Computed values

[DFT-HSE06] missing O atom near the interface of amorphous Al₂O₃ with amorphous SiO₂, a-SiO₂ side of interface 1, d = 0.5 Å (remark: one site in one model; shallow levels aren't counted; a lower state of another sort isn't counted): preferred charge state for a Fermi level at the valence band top of amorphous Al₂O₃ = 2 e, thermodynamically stable charge state for EF at the a-Al₂O₃ CBM = 0.00 e
[PBEsol ΔSCF on r²SCAN geometries] TaN(001)/m-HfO₂(001)/TaN(001) stack, Ta atom (bonded to 1 C at 1.95 Å and 4 N at 2.05 to 2.70 Å; bonded to the added C; 0.3 Å outside the electrode's outer plane) at C on O's site (2.2 Å into the monoclinic HfO2(001) from the electrode's outer plane) in a stack (remark: atoms' shifts narrowly missed their lab check; one small model of the interface; the stack has a lower, rebuilt form): ΔBE (Ta 4f, Fermi-referenced solid minus vacuum-referenced TaF₅ gas) = -11.69 eV, shift in the tantalum 4f binding energy from its average in the interior of the electrode in the structure without the defect = -0.19 eV, Ta 4f core-level shift in the initial-state approximation, relative to the average for atoms inside the electrode in the absence of the defect = -0.38 eV, Ta 4f BE shift due to core-hole screening, relative to the mean line inside the electrode with the defect absent = 0.19 eV
[rev-vdW-DF2] otherwise H-covered Si(111), band of the rock of GeH3 bonded to Si (mixed with the motion of the slab's own bonds; 4 modes per cell) at the reacting site after the step Ge2H6(g) → GeH3* + GeH3* (at two neighbouring top atoms (bare Si and bare Si)), 1.2 nm² cell (remark: not checked against measurements; the product may have lower forms; less sure, as it couples to atoms that were held): infrared intensity per cell for polarization perpendicular to the surface = 0.0 km/mol
[harmonic transition-state theory on optB88-vdW//rev-vdW-DF2] the reaction AlH3(N(CH3)3)* → AlH3* + N(CH3)3* on Rh(111) precovered with 1.9 acac per nm², 1.57 nm² cell, acac: acetylacetonate (remark: the same calculation in rev-vdW-DF2 missed its lab check on clean surfaces' barriers; it may split as it lands; the barrier may be too high, as the path starts above the reactants' lowest state; only an estimate, as no saddle converged; may be too fast, as any rise to the separated fragments isn't counted): log10 of the forward rate constant in s⁻¹ at 200 °C = -10.4, log10 of the forward rate constant in s⁻¹ at 300 °C = -6.3, log10 of the forward rate constant in s⁻¹ at 400 °C = -3.4
[r²SCAN on r²SCAN+rVV10 geometries] hydroxylated rutile SnO₂(110) (OH_t 4.7 nm⁻², OH_br 4.7 nm⁻²), W atom (in F5W; bonded to 5 F, and to O of the surface) of the adsorbed product of the step O-H* + WF6 → O-WF5* + HF, at a coverage of 0.78/nm² (remark: the product may have lower forms): atoms-in-molecules (AIM) charge on W in the ground state = 3.34 e
[RPBE + harmonic transition-state theory on rescaled r²SCAN geometries and vibrations] Al1 N1 Ti2 [P6₃/mmc, No. 194], Clᵢ diffusion, fast-diffusion direction, which lies in the (001) plane, HCl/H₂ atmosphere at 1 bar per gas, dilute-limit model excluding compound formation (remark: not checked against measurements; one saddle of the network is mostly a move of host atoms, with an assumed prefactor): log10 permeability in atoms/(m·s) at 100 °C = -45.2, log10 permeability in atoms/(m·s) at 400 °C = -17.5, log10 permeability in atoms/(m·s) at 800 °C = -4.6
[DFT-HSE06] α-quartz SiO₂ [P3₂21, No. 154], P_Si-Zr_Si, energetically preferred configuration in each charge state (remark: not checked against measurements): formation energy change ΔE_form at the VBM for defect charge +1 and a -1.5% hydrostatic change in cell volume = 42 meV, formation energy change ΔE_form at the VBM for defect charge +1 and a +1.5% hydrostatic change in cell volume = -35 meV, formation energy at -2% (001) biaxial strain relative to the unstrained crystal, charge state +1, Fermi level at the valence band maximum = 96 meV, formation energy at +2% (001) biaxial strain relative to the unstrained crystal, charge state +1, Fermi level at the valence band maximum = -66 meV, formation energy at -1% strain under [100] uniaxial stress relative to the unstrained crystal, charge state +1, energetically most favourable orientation, Fermi level at the valence band maximum = -44 meV, formation energy at +1% strain under [100] uniaxial stress relative to the unstrained crystal, charge state +1, energetically most favourable orientation, Fermi level at the valence band maximum = -47 meV
[LAK on r²SCAN geometries] a-GaZnO (Ga:Zn = 5:1), O atom (bonded to 2 Ga and 1 Zn; 2.71 Å from the defect) at an O vacancy holding one H (charge +1; as H on metal; the missing O was bonded to 3 Ga; nearest metals Ga at 1.6 Å, Ga at 1.9 Å, Ga at 2.3 Å, Ga at 3.2 Å and Ga at 3.6 Å) (remark: such values missed their lab check; a learned potential made the glass; includes a lasting rearrangement of the glass): NQCC C_Q for ¹⁷O = 5.79 MHz
[transition-state theory on RPBE//r²SCAN+rVV10] monoclinic HfO₂(1̄11) with hydroxyl coverages of 2.3 OH/nm² (terminal) and 2.3 OH/nm² (bridging), reaction O-H* + O-Zr(NMe2)3* → (O)2Zr(NMe2)2* + HNMe2 (later ligand exchange; following O-H* + Zr(NMe2)4 → O-Zr(NMe2)3* + HNMe2; the grafted Zr is bonded to two O of the surface), slab model with a 1.31 nm² lateral cell (remark: r2SCAN+rVV10 missed its lab check on barriers): log10(k/s⁻¹) at 100 °C = -4.8, log10(k/s⁻¹) at 200 °C = -1.2, log10(k/s⁻¹) at 300 °C = 1.1, log10(k/s⁻¹) at 400 °C = 2.8
[DFT-HSE06] near-interfacial O_i defect in an a-Al₂O₃/a-InGaZn₄O₇ stack, 0.7 Å into the amorphous Al2O3 from interface 1, bonded to 1 Al + 3 Zn at charge +1, bonded to 1 Al + 1 Ga + 1 Zn at charge -2 (remark: one site in one model; the glass itself may hold the carrier; the defect moves or rebonds away from this site; not converged with the cell's size; its depth differs with its charge; this method missed its lab check; includes rebonding): vertical transition level relative to the a-InGaZn₄O₇ valence band maximum, q = +1 → 0 = 2.71 eV, structural relaxation energy after vertical charging, q = +1 to q = 0 = 1.72 eV, offset ΔQ of the potential energy minima in the configuration coordinate diagram, +1/0 = 27.8 amu^½ Å
[PBE0-D3(BJ)/SMD//B3LYP-D4] Si-Si bond cleavage in Si(SiH₃)F₂-SiH₃ (a cluster model of silicon) by HF₂⁻ in aqueous solution, 1 extra explicit H2O, 1 M etchant, associative mechanism (remark: this method missed its lab check; the change with temperature is unreliable; with so few waters the barrier may be far off): common logarithm of the transition-state theory (TST) rate per bond per second in 1 molar etchant at 80 °C = 2.0
[r²SCAN+rVV10] a bilayer of ZrSSe (Se-Zr-S from the bottom) on SnSe2 midway between AbC AcB and AbC BaC stacking, sites lettered from the bottom, anions in capitals, strained to a common lattice (remark: not checked against measurements): relative stacking energy (AbC AcB set to zero) = 9.04 meV per unit cell, distance from the top atomic plane of the lower layer to the bottom atomic plane of the upper layer = 3.259 Å, Δφ (electrostatic potential in vacuum, above minus below) = 45.3 mV
[DFT-r2SCAN] amorphous indium gallium zinc oxide with an atomic ratio of In:Ga:Zn = 1:1:4, O atom (bonded to 1 In, 1 Ga and 1 Zn; 3.91 Å from the defect) at interstitial H (charge -1; as a hydroxyl; nearest metals Zn at 2.5 Å, In at 2.6 Å, Zn at 2.9 Å, In at 2.9 Å and Zn at 3.4 Å) (remark: such values missed their lab check; a learned potential made the glass; metals trap two of the electrons, and in HSE06 such forms are almost never as stable as charge +1; includes a lasting rearrangement of the glass): NQCC C_Q for ¹⁷O = 5.11 MHz, EFG tensor asymmetry = 0.70
[DFT-r2SCAN] a-InZnO (In:Zn = 1:2), O atom (bonded to 2 In and 1 Zn; 2.92 Å from the defect) at an O vacancy holding one H (charge -1; as H on metal; the missing O was bonded to 3 In and 1 Zn; nearest metals In at 2.2 Å, In at 2.2 Å, Zn at 2.3 Å, In at 2.3 Å and In at 3.1 Å) (remark: not checked against measurements; a learned potential made the glass; it may ionize in a larger cell; metals trap two of the electrons, and in HSE06 such forms are almost never as stable as charge +1; without the cell's charged background, about 0.2 eV higher per unit of positive charge; with the core hole its sign may differ): initial-state O 1s core-level shift (CLS) from the mean O binding energy in the defect-free film = -0.51 eV, defect-induced initial-state shift in the O 1s binding energy of the same atom = 0.07 eV
[DFT-PBEsol] antimony at the Mo(110)//bcc Ta(110) coincidence interphase boundary, one impurity atom per 0.63 nm², near-coincidence match of 9:8 surface cells, in-plane rotation 19.5°, misfit accommodated by straining the tantalum 1.1% and 1.1% (remark: the same calculation in r2SCAN missed its lab check; an idealized interface, with no sites tried inside the Ta; an atom of the conductor has entered the other material): change in ideal work of separation per segregant atom, Rice-Wang thermodynamic model, segregant on the Mo fracture surface (negative if embrittling) = -3.49 eV
[r²SCAN+rVV10] clean Ru(0001) surface, band of the bend of CH bonded to two C and Ru (mixed with the C-C stretch of CH bonded to two C and Ru; bend of CH bonded to two C and two Ru; the 3rd highest in wavenumber of 6 such; 2 modes per cell) at the reacting site before the step C5H5* → C5H4* + H* (earlier: Cp is adsorbed alone), computational cell 1.0 nm² in area (remark: such values missed their lab check in r2SCAN+rVV10): position of the band's lowest-lying mode in the harmonic approximation = 1039 cm⁻¹, max. harmonic freq. in the band = 1053 cm⁻¹